First-principles data

HSE06 with 30% exact exchange gives Cu1 P5 Sn3 Zn1 (C2, no. 5) (share: 30) an energy gap Eg from HSE06 with a mixing parameter of 30% of 1.16 eV.